Computed values

Formula; Symmetry; Functional; Calculated largest eigenvalue gap in the neighborhood of the Fermi level [eV]; Calculated E_gap (HOMO-LUMO) [eV]
TiSiO4; P2; HSE03; 5.515; 5.515